DFT results

Calculations on the reaction Ru(C6H6)(chd) → Ru(C6H6)* + chd* (Ru(C6H6)(chd) = (benzene)(1,3-cyclohexadiene)ruthenium) on bare Mo(110) surface (1.12 nm² supercell) with RPBE//r2SCAN+rVV10 (remark: not checked against measurements) yield an E(adsorbed products) − E(separated reactants) of -2.17 eV.
With optB88-vdW//r2SCAN+rVV10, we obtain for the reaction SiH2(NEt2)2 → SiH(NEt2)2* + H* (SiH2(NEt2)2 = bis(diethylamino)silane) at a full inhibitor layer of butanethiol (bound by BuSH → C4H9* + S* + ½ H2; 2.7 per nm²), less one molecule per cell, on bare W(110) surface (1.48 nm² supercell) (remark: not checked against measurements) an E(adsorbed products) − E(separated reactants) of -2.84 eV.
Calculations on the reaction Ru(tmm)(CO)3 → Ru(tmm)(CO)3* (between the inhibitors; Ru(tmm)(CO)3 = tricarbonyl(trimethylenemethane)ruthenium) at a full inhibitor layer of ethanol (bound by EtOH → C2H5O* + ½ H2; 5.7 per nm²), less one molecule per cell, on bare Ru(0001) surface (1.57 nm² supercell) with rev-vdW-DF2//r2SCAN+rVV10 (remark: not checked against measurements; the inhibitors move aside, over an unknown barrier) yield an E(adsorbed products) − E(separated reactants) of -1.45 eV.
Calculations on the reaction In-O + H2O → In-OH + H-O of one molecule with one In-O bond in InGaZnO₄ (amorphous) (site-averaged over 3 representative bonds) with r2SCAN+rVV10 (remark: this method missed its lab check on reaction energies; a learned potential made the glass; the search is unsure in glasses with a metal; at some sites the attacked bond doesn't fully break; at some sites the search may have missed a lower form) yield a net reaction energy E_rxn (reference: molecule in vacuum and empty glass matrix, negative values favorable) of 0.70 eV.
With r2SCAN+rVV10//rev-vdW-DF2, we obtain for RhCl₃* + H* → RhCl₂* + HCl* on Rh(111) (remark: this method puts whole depositions too far uphill; the slab's lower magnetic state isn't used) a reaction energy relative to isolated adsorbed species, without coadsorbate interactions of 1.31 eV.
Calculations on N(CH₃)₃ loss from surface-bound Al(N(CH₃)₃), with both fragments remaining adsorbed, on Al/Ir-terminated IrAl(110) with optB88-vdW//rev-vdW-DF2 (remark: this method puts whole depositions too far uphill) yield a reaction energy relative to isolated adsorbed species, without coadsorbate interactions of 0.40 eV.
With rev-vdW-DF2//r2SCAN+rVV10, we obtain for the reaction MoOCl4 → MoOCl4* (with its Mo=O added across a bond of the surface's Si, which opens) on α-cristobalite SiO2(101) with 4.9 Si-H per nm² (1.63 nm² cell) (remark: not checked against measurements) an E(adsorbed products) − E(separated reactants) of 0.59 eV.
Calculations on the elementary step *SiH → *H + *Si on Ir(211) with RPBE//rev-vdW-DF2 (remark: not checked against measurements) yield a reaction energy relative to isolated adsorbed species, without coadsorbate interactions of -0.31 eV.